| Crystal | System | Theory | Remark | Result |
|---|---|---|---|---|
| gas-phase reaction SiH2(NH3) → SiH2 + NH3 | - | a collision-limit estimate on r2SCAN-D4//PBE0-D3(BJ) | not checked against measurements | log10 of an upper bound on the high-pressure rate constant in s⁻¹ at 200 °C 3.5; log10 of an upper bound on the high-pressure rate constant in s⁻¹ at 300 °C 5.8; log10 of an upper bound on the high-pressure rate constant in s⁻¹ at 400 °C 7.4 |
| amorphous In-Ga-Zn oxide (In:Ga:Zn = 2:1:1) | Zn atom (bonded to 4 O; 2.85 Å from the defect) at an O vacancy holding one H (charge +1; as H on metal; the missing O was bonded to 1 Ga and 2 Zn; nearest metals Ga at 1.9 Å, Zn at 2.0 Å, Zn at 2.8 Å, Zn at 3.0 Å and Zn at 3.3 Å) | DFT (r2SCAN) | such values missed their lab check; a learned potential made the glass | nuclear quadrupole coupling constant C_Q of ⁶⁷Zn 19.9 MHz; electric field gradient asymmetry parameter 0.55 |
| freestanding (1̄11)-oriented monoclinic Hf₀.₅Zr₀.₅O₂ (P21/c) thin film with a thickness of 5 cation layers | hafnium and zirconium occupying alternate planes, 5 H₂O added to each face of the 44 Å² cell | r2SCAN+rVV10 | not checked against measurements; some molecules are loosely bound and turn easily; sensitive to the arrangement of H | ⟨M–O⟩ bond length of 3-coordinated O at the higher-vacuum-level termination 2.13 Å; Bader charge averaged over O atoms bound to 3 cations on the face of higher vacuum level -1.32 e; ⟨M–O⟩ bond length of 4-coordinated O at the higher-vacuum-level termination 2.19 Å; Bader charge averaged over O atoms bound to 4 cations on the face of higher vacuum level -1.35 e; ⟨d(OH–cation)⟩ for OH bound to 1 cation (higher-vacuum-level surface) 2.13 Å; mean Bader charge on OH coordinated to 1 cation on the higher-vacuum-level side -0.68 e |
| amorphous Al2O3 | one H2 molecule, at one cell's bottleneck, in a ring of 5 Al and 5 O atoms, centred 1.83 Å from the nearest atom of the undisturbed glass, closest contact H to O 1.95 Å, at the transition state | r2SCAN+rVV10 | a learned potential made the glass | harmonic vibrational frequency of the guest's highest mode with the glass atoms frozen 4480 1/cm; 2nd highest guest harmonic frequency in the frozen-host approximation 1130 1/cm; 3rd highest harmonic normal-mode frequency of the gas species with the glass network fixed 920 1/cm; harmonic vibrational frequency of the guest's 4th highest mode with the glass atoms frozen 760 1/cm; harmonic vibrational frequency of the guest's 5th highest mode with the glass atoms frozen 730 1/cm |
| short-circuited Mo(110)/wurtzite Al₀.₆₇Sc₀.₃₃N(0001)/Mo(110) capacitor | 8 cation planes thick, ordered alloy with zigzag chains of the rarer cation, bcc Mo strained to fit the film, abrupt single-domain model, planes counted from the interface that the polarization points away from | r2SCAN+rVV10 | not checked against measurements | mean cation Bader charge q_Bader in cation plane 1 2.18 e; mean cation Bader charge q_Bader in cation plane 2 2.23 e; mean cation Bader charge q_Bader in cation plane 3 2.23 e; mean cation Bader charge q_Bader in cation plane 4 2.22 e; mean cation Bader charge q_Bader in cation plane 5 2.23 e; mean cation Bader charge q_Bader in cation plane 6 2.23 e |
| polar orthorhombic (Pca21) HfO2 with Tb on 12.5% of the cation sites and compensating vacancies on 3.12% of the O sites | stress-free, one quasi-random Hf28Tb4O62 cell, single domain, axis 1 the long one and 3 along the polarization as counted from fluorite | hybrid DFT (HSE06) | not checked against measurements | 33 component of the piezoelectric stress tensor e -0.69 C/m2; 31 component of the piezoelectric stress tensor e -0.62 C/m2; 32 component of the piezoelectric stress tensor e -1.01 C/m2; 15 component of the piezoelectric stress tensor e 0.07 C/m2; 24 component of the piezoelectric stress tensor e 0.57 C/m2 |
| Si₂H₆* → SiH₃SiH₂* + H* on Mo(110) already carrying 8.0 × 10¹⁴ O adatoms/cm² | lateral cell area: 1.12 nm² | harmonic transition-state theory on r2SCAN+rVV10//rev-vdW-DF2 | the same calculation in rev-vdW-DF2 missed its lab check on clean surfaces' barriers; the layer rearranges into a higher form than its reference, and a lower one may exist; an adsorbate has partly split; an adsorbed state may be short-lived; it may split as it lands | log10(k_f/s⁻¹) at 200 °C 12.7; log10(k_f/s⁻¹) at 300 °C 12.7; log10(k_f/s⁻¹) at 400 °C 12.8 |
| α-cristobalite SiO2(101) with 4.9 single silanols per nm² | band of the antisymmetric deformation of CH3 bonded to In (4 modes per cell) at the reacting site after the step O-H* + InMe3 → O-InMe2* + CH4, 1.6 nm² cell | DFT (PBEsol) | not checked against measurements; the product may have lower forms | I_IR per cell (E ⊥ surface) 3.6 km/mol |